{"formula": "Zn-substituted polar orthorhombic Hf0.5Zr0.5O2 with Zn on 3.12% of cation sites and 1.56% of the O sites vacant to compensate it", "case": "(001)-oriented film at +2% biaxial strain, single Zr16Hf15ZnO63 special quasirandom structure", "xc": "r2SCAN+rVV10", "effective CN of Zn": 5.0, "average first-shell bond length of Zn [Å]": 2.085, "effective CN of Hf": 6.5, "average first-shell bond length of Hf [Å]": 2.138, "effective CN of Zr": 6.5, "average first-shell bond length of Zr [Å]": 2.153}
{"formula": "layered hexagonal phase of ZnO with a magnesium cation fraction of 50%, constrained to stay flat", "case": "epitaxially strained to the (0001) plane of the wurtzite phase at -1% biaxial strain, single Zn24Mg24O48 SQS", "xc": "r2SCAN+rVV10", "effective CN of Zn": 3.2, "average first-shell bond length of Zn [Å]": 1.870, "effective CN of Mg": 3.7, "average first-shell bond length of Mg [Å]": 1.896, "effective CN of O": 3.4, "average first-shell bond length of O [Å]": 1.882}
{"formula": "wurtzite ZnO with In on 4.17% of the cation sites and compensating vacancies on 2.08% of the cation sites", "case": "stress-free, one quasi-random Zn45In2O48 cell", "xc": "r2SCAN+rVV10", "effective CN of Zn": 4.0, "average first-shell bond length of Zn [Å]": 1.967, "effective CN of In": 4.0, "average first-shell bond length of In [Å]": 2.065, "effective CN of O": 3.9, "average first-shell bond length of O [Å]": 1.970}
{"formula": "beryllium-doped wurtzite Zn0.67Mg0.33O (8.33% of cation sites)", "case": "zero stress, one Zn28Mg16Be4O48 special quasirandom structure (SQS)", "xc": "r2SCAN+rVV10", "effective CN of Zn": 4.0, "average first-shell bond length of Zn [Å]": 1.967, "effective CN of Mg": 4.0, "average first-shell bond length of Mg [Å]": 1.959, "effective CN of Be": 3.9, "average first-shell bond length of Be [Å]": 1.706}